Relaxed structures from a DFT study of a Si vacancy near the interface of HfO2/SiO2 on Si(001)

They can include metastable forms and reference structures, such as a clean host or a free molecule. Learned potentials proposed many of the starting structures, and made any amorphous part.

A periodic cell (H8Hf66O260Si243, charge +2), relaxed in HSE06:
577
Lattice="10.8885 10.8885 0 -10.8885 10.8885 0 1.0762 -0.3654 37.9438" pbc="T T T"
O -8.034 13.593 0.186
O 2.859 13.565 0.208
O -2.579 18.979 0.249
O -2.558 8.09 0.25
Si -1.414 9.24 0.273
Si -6.857 14.716 0.29
Si 4.03 14.7 0.303
Si -1.431 20.127 0.267
Si 1.592 1.706 0.419
Si 2.006 7.025 0.369
Si -6.779 9.367 0.429
Si 4.1 9.366 0.442
Si 1.587 12.577 0.439
Si 2.006 17.914 0.367
Si -3.677 6.947 0.506
Si -3.697 17.834 0.504
Si -1.71 3.553 0.623
Si -3.384 12.659 0.576
Si 7.508 12.662 0.575
Si -1.719 14.439 0.631
Si 0.239 19.005 1.541
Si 0.25 8.114 1.56
Si -8.065 10.918 1.62
Si 3.023 5.436 1.72
Si -2.404 10.883 1.717
Si 2.819 10.897 1.656
Si 8.477 10.88 1.716
Si -5.218 13.643 1.663
Si 5.677 13.638 1.674
Si 3.021 16.322 1.717
Si -2.572 5.358 1.818
Si -5.252 8.168 1.75
Si 5.623 8.165 1.761
Si -2.596 16.246 1.817
Si 0.098 2.735 1.859
Si 0.09 13.625 1.87
Si -1.09 6.764 3.011
Si -9.367 9.507 2.989
Si -3.847 9.544 3.044
Si 1.529 9.468 3.041
Si 7.024 9.55 3.045
Si -6.623 12.242 2.972
Si 4.265 12.239 2.983
Si -1.11 17.658 2.993
Si 1.555 4.135 3.066
Si -6.544 6.772 3.121
Si 4.328 6.77 3.138
Si 1.554 15.025 3.068
Si -1.112 1.268 3.191
Si -3.957 4.079 3.17
Si -1.113 12.148 3.205
Si -3.984 14.966 3.174
Si -2.478 8.141 4.372
Si -7.99 8.159 4.37
Si -5.262 10.894 4.371
Si 5.612 10.883 4.38
Si -7.97 13.597 4.369
Si -2.545 13.582 4.446
Si 2.926 13.609 4.373
Si 0.207 16.359 4.433
Si -2.496 19.028 4.361
Si -2.537 2.675 4.451
Si -5.246 5.443 4.534
Si 0.218 5.449 4.463
Si 2.9 8.101 4.454
Si -10.646 10.802 4.484
Si 0.259 10.808 4.501
Si -5.267 16.33 4.551
Si -6.581 9.496 5.728
Si 4.22 4.048 5.811
Si -1.15 4.065 5.79
Si -3.823 6.807 5.795
Si -1.133 9.456 5.795
Si 4.27 9.512 5.764
Si -9.306 12.243 5.766
Si -3.898 12.194 5.78
Si 1.607 12.241 5.78
Si 6.953 12.23 5.768
Si -1.154 14.963 5.771
Si 4.243 14.955 5.796
Si -3.846 17.703 5.799
Si 1.558 17.716 5.773
Si -1.174 20.363 5.785
Si 1.576 6.71 5.889
Si -5.223 8.161 7.128
Si 5.633 8.153 7.131
Si -7.986 10.848 7.11
Si 8.311 10.844 7.085
Si -2.497 10.859 7.114
Si -5.24 13.642 7.13
Si 0.224 13.607 7.121
Si 5.625 13.606 7.13
Si -2.491 16.332 7.149
Si 2.906 16.352 7.124
Si 0.19 19.033 7.148
Si 0.19 2.664 7.159
Si -2.496 5.424 7.167
Si 0.22 8.117 7.18
Si 2.949 10.891 7.155
Si 2.887 5.257 7.32
Si -6.388 12.025 8.314
Si 9.641 12.215 8.439
Si -3.908 4.075 8.488
Si -6.602 6.801 8.479
Si -1.122 6.76 8.533
Si 4.257 6.782 8.498
Si -9.343 9.512 8.493
Si -3.821 9.495 8.468
Si 1.573 9.517 8.492
Si 6.987 9.524 8.491
Si -1.149 12.238 8.463
Si 4.302 12.262 8.514
Si -3.851 14.953 8.501
Si 1.561 14.999 8.48
Si -1.15 17.69 8.53
Si 1.534 3.789 8.76
Si 0.184 0.052 9.776
Si 5.704 5.488 9.815
Si -7.938 8.187 9.836
Si 8.382 8.211 9.849
Si 0.182 10.862 9.825
Si -2.494 13.597 9.846
Si 8.328 13.599 9.843
Si 2.952 13.674 9.829
Si -5.251 5.447 9.851
Si 0.216 5.386 9.921
Si -2.497 8.142 9.89
Si 2.952 8.185 9.864
Si -5.14 10.869 9.887
Si 5.684 10.917 9.86
Si 0.22 16.339 9.87
Si 1.6 1.713 10.7
Si 1.567 12.27 11.066
Si -1.271 4.124 11.204
Si -3.934 6.835 11.21
Si 1.577 6.832 11.205
Si 4.353 9.546 11.194
Si -6.566 9.569 11.176
Si 9.725 9.593 11.236
Si -1.178 14.988 11.191
Si 1.586 17.726 11.199
Si 7.03 6.863 11.251
Si -1.172 9.539 11.254
Si -3.815 12.256 11.26
Si 7.009 12.26 11.275
Si 4.306 15.002 11.26
Si 4.613 4.408 11.544
Si -7.933 11.197 12.176
Si 0.203 2.719 12.323
Si 2.969 10.984 12.401
Si 0.188 13.552 12.426
Si 0.241 19.12 12.533
Si -2.6 5.498 12.592
Si -5.228 8.22 12.62
Si 0.22 8.183 12.583
Si 5.693 8.223 12.638
Si -2.504 16.382 12.57
Si 2.962 16.424 12.586
Si 2.944 5.602 12.666
Si -2.541 10.854 12.689
Si 8.335 10.881 12.67
Si -5.15 13.595 12.672
Si 5.668 13.637 12.651
Si -9.206 9.767 13.573
Si 1.517 4.069 13.677
Si 1.667 9.622 13.742
Si 1.537 14.952 13.695
Si -1.077 1.382 13.835
Si -1.181 6.846 13.921
Si -1.094 12.227 13.912
Si 4.274 12.224 13.921
Si -6.651 12.255 13.862
Si -1.118 17.762 13.92
Si -6.657 6.959 14.021
Si 6.979 15.037 14.034
Si -3.85 15.064 14.013
Si 4.273 6.996 14.081
Si -3.889 9.508 14.131
Si 7.022 9.519 14.152
Si 0.033 5.215 15.044
Si 0.556 0.244 15.087
Si 2.61 2.571 15.05
Si -7.628 8.867 15.089
Si 2.62 13.43 15.062
Si 0.063 16.1 15.053
Si -2.164 2.993 15.15
Si 3.279 8.837 15.239
Si 5.114 10.448 15.236
Si -5.805 10.461 15.15
Si 0.559 11.089 15.163
Si -2.146 13.87 15.18
Si -5.065 5.806 15.319
Si 5.862 5.801 15.316
Si -2.66 7.876 15.469
Si 8.261 7.879 15.457
O 1.568 1.43 15.563
O -1.049 4.107 15.622
O 1.556 12.306 15.577
O -1.052 15.011 15.623
O -3.847 6.802 15.74
O 7.089 6.784 15.724
H 0.845 5.821 16.119
H 0.847 16.709 16.146
O 3.039 3.38 16.38
O 3.041 14.24 16.396
O -8.438 8.747 16.53
H -5.572 10.936 16.543
O -2.719 13.112 16.496
O 8.204 13.076 16.468
O 0.278 21.168 16.453
O 0.317 10.272 16.557
H 5.405 10.887 16.629
O 5.136 5.435 16.714
O 2.498 8.696 16.692
O 5.099 16.337 16.724
O -1.988 8.129 16.942
O -1.976 19.011 16.939
Si 1.268 20.314 17.442
Si 1.283 9.394 17.546
O 6.475 14.444 17.798
Si 2.574 3.434 17.938
O -4.425 14.449 17.87
O 1.057 4.036 18.045
O -0.862 5.951 17.956
Si -3.03 13.637 18.004
Si 7.862 13.619 17.965
Si 2.583 14.292 17.952
O -0.825 16.845 17.973
Si 5.318 4.67 18.123
O 1.069 14.906 18.067
Si 5.323 15.537 18.108
O 0.352 19.186 18.141
Si -1.107 7.534 18.19
O 0.332 8.269 18.2
Si -1.078 18.431 18.18
O -1.676 3.513 18.435
O 2.652 1.952 18.537
O 2.652 12.805 18.546
O -1.67 14.414 18.453
O 3.819 4.252 18.602
Si -0.404 4.533 18.625
O -8.928 10.328 18.584
O 3.838 15.098 18.615
Si -0.385 15.422 18.643
O 1.958 10.29 18.699
O 7.453 12.424 18.944
O -3.422 12.418 18.956
O -4.914 5.542 19.281
O 5.955 5.585 19.287
Si -8.835 11.684 19.479
Si 2.059 11.682 19.531
O -1.874 7.774 19.616
O -1.839 18.677 19.61
O 0.548 1.281 19.856
O 0.557 12.188 19.892
O -4.227 10.101 19.965
O 6.656 10.108 19.958
O -0.197 4.763 20.192
Si -3.36 11.458 20.248
Si 7.522 11.466 20.239
O -0.183 15.651 20.21
O -1.766 11.173 20.433
O 9.117 11.179 20.427
Si -4.504 5.197 20.814
O -7.968 11.496 20.818
Si -4.506 16.1 20.811
O 2.933 11.515 20.865
Si -0.502 1.054 21.04
O -3.068 4.54 21.095
Si -0.508 11.946 21.059
O -3.068 15.44 21.079
Si -1.693 8.011 21.219
Si -1.689 18.904 21.217
Hf -4.896 8.822 21.298
Hf 5.992 8.831 21.294
O -5.617 15.077 21.427
O 5.268 15.073 21.44
O -4.511 6.679 21.488
O 6.374 6.687 21.497
O -0.526 8.966 21.596
O -3.823 12.123 21.632
O 7.061 12.127 21.626
O -0.53 19.863 21.609
O 3.246 5.79 21.662
O 3.241 16.675 21.668
Hf -1.176 4.488 21.828
Hf -1.18 15.378 21.835
O -0.851 2.439 21.878
O -6.74 8.251 21.852
O 4.151 8.256 21.869
O -0.862 13.33 21.895
O -3.036 8.583 22.032
O 7.851 8.589 22.021
O 2.85 3.174 22.147
O -1.577 6.596 22.057
O 1.557 7.733 22.146
O -1.581 17.489 22.054
O 1.556 18.625 22.143
Si 3.879 4.398 22.187
O 2.846 14.066 22.18
Si 3.879 15.288 22.202
O 0.159 0.306 22.316
O 0.139 11.189 22.336
Si 3.017 7.218 22.368
Si 3.016 18.108 22.365
O -5.48 10.283 22.573
O 5.412 10.287 22.575
Hf -7.758 11.954 22.74
Hf 3.135 11.955 22.788
O 0.39 4.829 23.143
Hf 0.697 9.259 23.126
O 0.386 15.721 23.149
Hf 0.702 20.152 23.126
Hf -3.314 6.662 23.323
O -8.29 9.995 23.263
O 2.591 9.987 23.277
Hf -3.315 17.554 23.326
Hf -4.315 11.761 23.524
Hf 6.578 11.765 23.523
O -6.013 12.839 23.565
O 4.89 12.853 23.578
O 1.59 1.846 23.706
O 1.577 12.734 23.72
O 3.834 4.624 23.84
O -4.419 5.038 23.827
O -4.421 15.926 23.821
Hf -0.45 1.569 23.939
O -2.034 4.888 23.936
O 3.835 15.524 23.853
O -2.038 15.781 23.937
O 3.349 7.237 24.039
O -5.011 7.637 24.035
O 5.877 7.635 24.043
Hf -0.458 12.455 23.957
O -2.488 12.898 24.001
O 8.407 12.898 23.993
O 3.348 18.137 24.037
Hf -6.452 9.229 24.132
Hf 4.441 9.221 24.128
Hf 1.842 3.854 24.175
Hf 1.839 14.745 24.181
Hf -0.467 6.056 24.729
O 0.571 7.851 24.656
O -0.249 10.635 24.736
O 10.644 10.641 24.726
Hf -0.467 16.947 24.731
O 0.573 18.743 24.656
O -2.164 7.459 24.781
O -2.163 18.352 24.782
O -4.669 10.178 24.89
O 6.217 10.182 24.891
Hf 5.037 5.94 24.988
Hf -3.397 14.521 25.016
Hf 7.498 14.521 25.015
Hf 5.041 16.836 24.991
O -7.178 11.23 25.076
O 3.708 11.245 25.065
O 0.114 3.082 25.252
O 0.112 13.978 25.262
O 1.372 5.505 25.453
O -4.324 12.591 25.519
O 6.577 12.591 25.525
O 1.371 16.397 25.456
Hf -6.362 13.092 25.703
Hf 4.537 13.101 25.714
O 2.707 3.029 25.889
O 2.711 13.916 25.892
O -5.313 14.917 25.925
O 5.583 14.921 25.93
Hf 2.153 7.337 26.01
O -7.181 8.793 26.029
O 3.705 8.796 26.023
Hf 2.153 18.227 26.011
O -4.195 6.291 26.331
O 6.694 6.286 26.327
O 3.75 6.047 26.507
O -2.28 9.783 26.519
O 8.612 9.785 26.516
O 3.75 16.936 26.508
O -1.105 6.014 26.604
O -1.108 16.902 26.605
Hf -2.589 7.597 26.783
Hf 8.298 7.599 26.784
Hf -0.361 10.446 26.79
Hf 10.53 10.452 26.785
Hf -4.062 10.658 26.753
Hf 6.83 10.661 26.753
O 1.458 0.793 26.861
O -2.907 3.771 26.912
O 1.279 9.138 26.873
Hf -7.87 10.488 26.919
Hf 3.019 10.49 26.913
O 1.457 11.681 26.862
O -2.911 14.658 26.912
O 1.278 20.028 26.873
O -0.96 1.477 27.045
O -0.961 12.362 27.044
Hf 0.932 2.73 27.158
Hf 0.932 13.617 27.161
O 4.691 11.804 27.349
O -6.202 11.811 27.351
O -4.381 8.84 27.565
O 6.51 8.842 27.566
Hf -4.383 4.934 27.897
Hf -4.384 15.825 27.897
O -0.916 7.946 28.022
O -0.919 18.832 28.025
O 1.934 6.914 28.065
O 1.936 17.805 28.066
O -0.507 3.93 28.205
O -3.633 12.043 28.178
O 7.257 12.043 28.183
O -0.509 14.817 28.207
O 2.238 3.798 28.321
O 2.237 14.688 28.323
Hf -2.022 13.4 28.381
Hf 8.868 13.402 28.383
Hf 3.373 5.483 28.491
O -2.866 6.187 28.546
O -5.985 14.586 28.47
O 4.905 14.578 28.465
Hf 3.372 16.373 28.491
O -2.869 17.075 28.548
Hf -0.934 5.874 28.745
Hf -0.937 16.761 28.746
O -5.677 6.412 28.847
O 5.21 6.416 28.845
O -8.121 9.727 28.88
O 2.772 9.728 28.874
O -0.267 10.341 28.87
O 10.62 10.342 28.864
Hf 0.831 8.524 28.976
Hf 0.826 19.412 28.975
Hf -5.3 12.784 29.198
Hf 5.591 12.78 29.205
O 0.916 1.882 29.365
Hf -5.119 8.348 29.394
Hf 5.766 8.351 29.394
O 0.917 12.77 29.368
O -3.598 14.365 29.412
O 7.291 14.366 29.415
O -5.49 10.494 29.646
O 5.397 10.498 29.653
O -7.162 12.408 29.905
O 3.726 12.408 29.906
O 0.172 6.951 30.116
O 0.171 17.835 30.115
Hf 2.352 2.983 30.203
Hf 2.354 13.872 30.205
O -1.631 12.763 30.269
O 9.259 12.766 30.271
O 2.89 5.119 30.377
O -3.513 8.223 30.386
O 7.371 8.224 30.387
O 2.893 16.007 30.378
Hf -7.282 10.378 30.526
Hf 3.601 10.378 30.527
Hf 0 11.385 30.584
Hf 10.887 11.383 30.581
O -1.35 4.648 30.774
O -1.351 15.532 30.781
O -6.469 8.496 30.907
O 4.416 8.497 30.907
O 0.907 9.369 30.885
O 0.895 20.255 30.884
O -5.033 13.38 31.25
O 5.854 13.383 31.255
Hf -2.966 14.133 31.398
Hf 7.924 14.134 31.402
O 1.938 0.854 31.609
O 1.94 11.743 31.616
O 1.068 3.696 31.672
O 1.069 14.584 31.673
Si -3.173 8.418 31.949
Si -0.302 4.5 31.982
Si 7.712 8.416 31.95
Si -0.302 15.385 31.988
O 3.515 3.399 32.062
O -3.812 4.922 32.113
Hf 0.274 7.871 32.137
O 3.516 14.289 32.065
O -3.815 15.81 32.105
Hf 0.269 18.757 32.136
O -1.713 7.86 32.207
O -1.718 18.743 32.206
O 2.403 7.223 32.266
O -3.422 9.962 32.331
O 7.465 9.96 32.335
O -1.006 10.991 32.283
O 9.881 10.99 32.28
O 2.402 18.111 32.264
Hf 2.521 5.197 32.456
Si -6.062 13.488 32.513
Si 4.826 13.49 32.52
Hf 2.519 16.085 32.456
O 0.357 5.821 32.62
O 7.824 12.606 32.65
O 0.356 16.708 32.622
O -7.681 9.846 32.706
O 3.211 9.847 32.71
O -3.063 12.608 32.651
O -4.371 7.596 32.773
O 6.513 7.594 32.773
Si -2.472 11.144 32.931
Si 8.416 11.143 32.931
O -6.648 12.015 32.891
O 4.24 12.018 32.899
O 4.735 5.96 32.958
Hf -6.829 7.963 32.962
Hf 4.062 7.963 32.963
Si -8.154 11.366 32.995
Si 2.735 11.366 33.002
O 4.738 16.852 32.962
O -1.094 3.593 33.105
Si -4.504 5.949 33.111
Si 6.382 5.945 33.106
O -1.088 14.478 33.114
O 0.299 8.703 33.947
O -5.465 14.189 33.861
O 5.419 14.191 33.87
O 0.294 19.589 33.944
O 1.916 0.781 34.319
O 1.917 11.666 34.327
O 2.442 5.207 34.423
O 2.44 16.098 34.422
O -3.701 5.847 34.532
O -3.702 16.726 34.526
O -2.617 10.955 34.557
O 8.276 10.957 34.557
Si -0.894 3.433 34.756
O 3.425 7.623 34.829
Si -0.892 14.318 34.765
O 3.42 18.516 34.828
O 0.626 2.878 35.124
O 0.626 13.761 35.138
O -1.257 4.899 35.321
O -1.623 7.451 35.282
O -2.081 13.383 35.296
O 8.807 13.388 35.29
O -1.26 15.782 35.33
O -1.628 18.332 35.277
O 3.488 2.512 35.366
Si 2.453 6.457 35.437
Si -0.127 8.123 35.374
O 3.487 13.394 35.378
Si -5.778 13.663 35.381
Si 5.109 13.658 35.388
Si 2.45 17.349 35.436
Si -0.134 19.008 35.371
Si 1.956 1.939 35.458
Si -2.403 6.05 35.492
O 6.209 12.448 35.53
O -4.681 12.452 35.533
Si 1.955 12.819 35.471
Si -2.409 16.933 35.491
Si -3.07 12.124 35.567
Si 7.821 12.126 35.565
O 0.951 6.982 35.753
O 0.947 17.872 35.754
O -0.082 9.196 36.632
O -5.458 14.659 36.641
O -0.099 20.084 36.626
O 5.426 14.645 36.654
O 1.869 1.235 36.921
O 2.875 5.883 36.908
O 1.87 12.113 36.934
O 2.877 16.775 36.904
O -3.023 5.983 36.998
O -3.038 16.872 36.993
O -2.748 11.66 37.077
O 8.145 11.666 37.075
H -0.147 3.625 37.245
H -5.054 9.575 37.166
H 5.828 9.587 37.188
H -0.153 14.518 37.258
O -6.791 7.873 37.92
O 4.092 7.874 37.914
